Task: estimate the GGA-PBEsol result for Sc2Zr2BiSb (I4mm).
Answer: lowest ω_opt(Γ) (< 0 if imaginary) 71.38 cm⁻¹